1. the gas-phase protolysis Ir(C2H4)2Cp + HI → Ir(C2H4)2I + CpH: PBE0-D3(BJ)//ωB97X-D3(BJ) (remark: the same calculation in ωB97M-V missed its lab check on transition metals' reaction enthalpies) ΔH of reaction at 298 K 90.0 kJ/mol
2. the gas-phase ligand exchange RhF6 + SiH2Cl2 → RhClF5 + SiH2ClF: CCSD(T)//ωB97X-D3(BJ) (remark: not checked against measurements) ΔH of reaction at 298 K -91.7 kJ/mol
3. gas-phase reaction Al(CH3)Br2 → AlBr + CH3Br: ωB97M(2)//PBE0-D3(BJ) (remark: not checked against measurements) molar reaction enthalpy at 298 K 275.2 kJ/mol
4. the gas-phase reaction MoCp(CO)2(NO) → MoCp(CO)2 + NO: ωB97M(2)//PBE0-D3(BJ) (remark: not checked against measurements; a ground state's spin is unsure) molar reaction enthalpy at 298 K 360.0 kJ/mol
5. gas-phase reaction TaF5 + H2S → TaF4(SH) + HF: ωB97M-V//PBE0-D3(BJ) (remark: not checked against measurements) enthalpy change of the reaction at 298 K 68.4 kJ/mol, Gibbs energy change on reaction at 298 K and 1 bar 68 kJ/mol, Gibbs energy change on reaction at 500 K and 1 bar 67 kJ/mol, Gibbs energy change on reaction at 700 K and 1 bar 66 kJ/mol
6. the gas-phase ligand exchange WOCl4 + Al(N(CH3)2)3 → WO(N(CH3)2)Cl3 + Al(N(CH3)2)2Cl: PBE0-D3(BJ)//ωB97X-D3(BJ) (remark: not checked against measurements) ΔH of reaction at 298 K -108.9 kJ/mol
7. gas-phase reaction GeH3(SMe) → GeH2 + MeSH: ωB97M-V//PBE0-D3(BJ) (remark: not checked against measurements) enthalpy change of the reaction at 298 K 180.1 kJ/mol, Gibbs energy change on reaction at 298 K and 1 bar 135 kJ/mol, Gibbs energy change on reaction at 500 K and 1 bar 104 kJ/mol, Gibbs energy change on reaction at 700 K and 1 bar 74 kJ/mol
8. gas-phase reaction Ta(OMe)5 + NH3 → Ta(NH2)(OMe)4 + MeOH: r2SCAN-D4//PBE0-D3(BJ) (remark: not checked against measurements) enthalpy change of the reaction at 298 K 48.9 kJ/mol
9. insertion reaction SiH₂I₂ + SiH₂ → SiH₂ISiH₂I in the gas phase: r2SCAN-D4//ωB97X-D3(BJ) ΔH of reaction at 298 K -258.1 kJ/mol
10. gas-phase CH₃CH₂I activation by PtCl₂(CO)₂ through oxidative addition to yield Pt(C₂H₅)Cl₂I(CO)₂: ωB97M-V//ωB97X-D3(BJ) (remark: this method missed its lab check on transition metals' reaction enthalpies) ΔH of reaction at 298 K 51.8 kJ/mol, ΔG_r at 1 bar and 100 °C 115.5 kJ/mol, ΔG_r at 1 bar and 200 °C 133.3 kJ/mol, ΔG_r at 1 bar and 300 °C 150.9 kJ/mol, ΔG_r at 1 bar and 400 °C 168.4 kJ/mol
11. metathesis reaction SiHCl₃ + Al(CH₃)₃ → SiCl₃CH₃ + AlH(CH₃)₂ in the gas phase: PW6B95-D3(BJ)//ωB97X-D3(BJ) (remark: not checked against measurements) ΔH of reaction at 298 K -17.9 kJ/mol
12. gas-phase reaction Sc(iPr)3 → ScH(iPr)2 + propene: ωB97M(2)//PBE0-D3(BJ) (remark: not checked against measurements) enthalpy change of the reaction at 298 K 100.5 kJ/mol
13. gas-phase reaction Cu(OMe) → CuH + HCHO: CCSD(T)//PBE0-D3(BJ) (remark: not checked against measurements; a large T1 diagnostic) enthalpy change of the reaction at 298 K 70.5 kJ/mol
14. gas-phase reaction Ta(OMe)5 + H2S → Ta(OMe)4(SH) + MeOH: ωB97M-V//PBE0-D3(BJ) (remark: not checked against measurements) enthalpy change of the reaction at 298 K 22.4 kJ/mol, Gibbs energy change on reaction at 298 K and 1 bar 18 kJ/mol, Gibbs energy change on reaction at 500 K and 1 bar 14 kJ/mol, Gibbs energy change on reaction at 700 K and 1 bar 11 kJ/mol
15. gas-phase reaction Al(CH3CH(CH2)CH3)2(Me-amd) → Al(CH3CH(CH2)CH3)(Me-amd)(CH2) + CH3CHCH3, Me-amd: N,N'-dimethylacetamidinate: r2SCAN+rVV10//PBE0-D3(BJ) (remark: not checked against measurements) molar reaction enthalpy at 298 K 304.6 kJ/mol
16. the gas-phase reaction CH2CHCHCHCCH → CHCCHCHCCH + H2: CCSD(T)//PBE0-D3(BJ) (remark: not checked against measurements) molar reaction enthalpy at 298 K 182.2 kJ/mol
17. gas-phase ligand-exchange pathway from Ni(tmeda)Cl₂ + BH₃ to NiH(tmeda)Cl + BH₂Cl, tmeda: tetramethylethylenediamine: PW6B95-D3(BJ)//ωB97X-D3(BJ) (remark: not checked against measurements; a ground state's spin is unsure) ΔH of reaction at 298 K 69.7 kJ/mol
18. gas-phase reaction In(hfac)3 + H2O → In(OH)(hfac)2 + Hhfac, hfac: hexafluoroacetylacetonato: PBE0-D3(BJ) (remark: not checked against measurements) enthalpy change of the reaction at 298 K 93.9 kJ/mol, molar reaction entropy Δ_rS_m at 298 K and 1 bar 63 J/(mol K)
19. metathesis reaction InCl₃ + AlH(CH₃)₂ → InHCl₂ + Al(CH₃)₂Cl in the gas phase: r2SCAN-D4//ωB97X-D3(BJ) (remark: not checked against measurements) ΔH of reaction at 298 K -87.9 kJ/mol
20. gas-phase reaction InMe2Cl + HF → InMe2F + HCl: ωB97M(2)//PBE0-D3(BJ) (remark: not checked against measurements) enthalpy change of the reaction at 298 K 46.7 kJ/mol
21. gas-phase reaction MoH2Cp2 → MoH2Cp + Cp: CCSD(T)//PBE0-D3(BJ) (remark: not checked against measurements; a ground state's spin is unsure) molar reaction enthalpy at 298 K 523.9 kJ/mol
22. gas-phase reaction Hf(NHtBu)(OMe)3 → Hf(NH2)(OMe)3 + Me2C=CH2: ωB97M-V//PBE0-D3(BJ) (remark: not checked against measurements) enthalpy change of the reaction at 298 K 68.6 kJ/mol, Gibbs energy change on reaction at 298 K and 1 bar 9 kJ/mol, Gibbs energy change on reaction at 500 K and 1 bar -34 kJ/mol, Gibbs energy change on reaction at 700 K and 1 bar -77 kJ/mol
23. the gas-phase reaction GaEt3 → GaHEt2 + C2H4: PBE0-D3(BJ) (remark: not checked against measurements) enthalpy change of the reaction at 298 K 123.9 kJ/mol, molar reaction entropy Δ_rS_m at 298 K and 1 bar 159 J/(mol K)
24. metathesis reaction ZrF₄ + AlCl₃ → ZrClF₃ + AlCl₂F in the gas phase: r2SCAN-D4//ωB97X-D3(BJ) (remark: not checked against measurements) ΔH of reaction at 298 K -1.7 kJ/mol
25. gas-phase reaction PH2(NEt2) → PH2(NHEt) + C2H4: ωB97M(2)//PBE0-D3(BJ) (remark: not checked against measurements) enthalpy change of the reaction at 298 K 75.2 kJ/mol
26. gas-phase reaction Ag(NEtMe) → AgH + MeN=CHMe: CCSD(T)//PBE0-D3(BJ) (remark: not checked against measurements) enthalpy change of the reaction at 298 K 26.7 kJ/mol
27. gas-phase reaction SiF2(CH3)2 → C2H6 + SiF2: ωB97M-V//PBE0-D3(BJ) (remark: not checked against measurements) molar reaction enthalpy at 298 K 202.3 kJ/mol
28. gas-phase reaction SiMe3(OtBu) → SiMe3(OH) + Me2C=CH2: PBE0-D3(BJ) (remark: not checked against measurements) enthalpy change of the reaction at 298 K 61.3 kJ/mol, molar reaction entropy Δ_rS_m at 298 K and 1 bar 187 J/(mol K)
29. metathesis reaction TaF₅ + Al(C₂H₅)₃ → Ta(C₂H₅)F₄ + Al(C₂H₅)₂F in the gas phase: ωB97M-V//ωB97X-D3(BJ) (remark: not checked against measurements) ΔH of reaction at 298 K -43.1 kJ/mol, ΔG_r at 1 bar and 100 °C -51.1 kJ/mol, ΔG_r at 1 bar and 200 °C -53.4 kJ/mol, ΔG_r at 1 bar and 300 °C -55.8 kJ/mol, ΔG_r at 1 bar and 400 °C -58.2 kJ/mol
30. gas-phase reaction cyclo[CH2CH2CH2CH2CHCH] → chd + H2, chd: 1,3-cyclohexadiene: ωB97M-V//PBE0-D3(BJ) (remark: not checked against measurements) molar reaction enthalpy at 298 K 118.2 kJ/mol
31. gas-phase reaction Ir(acac)(cod) → Ir(CH3)(cod) + CH3C(O)CHCO, acac: acetylacetonate, cod: 1,5-cyclooctadiene: r2SCAN-D4//PBE0-D3(BJ) (remark: not checked against measurements) molar reaction enthalpy at 298 K 313.9 kJ/mol
32. metathesis reaction IrF₆ + Al(CH₃)₂Cl → IrClF₅ + Al(CH₃)₂F in the gas phase: CCSD(T)//ωB97X-D3(BJ) (remark: not checked against measurements; strong spin-orbit coupling is left out) ΔH of reaction at 298 K -65.1 kJ/mol